We ran DFT-HSE06 on interstitial H near the monoclinic ZrO2(001)/amorphous SiO2 interface (host a-SiO2, depth from interface 1: 0.9 Å, bonded neighbors: 1 O at q = +1, 1 Si at q = -1) (remark: one site in one model; includes a wider rearrangement of the stack; its depth differs with its charge; this method missed its lab check) and found that its transition level above valence band of monoclinic ZrO2 (+1/-1) is 4.28 eV, its transition level below conduction band of monoclinic ZrO2 (+1/-1) is 0.93 eV, its transition level above valence band of amorphous SiO2 (+1/-1) is 4.81 eV and its transition level below conduction band of amorphous SiO2 (+1/-1) is 2.66 eV.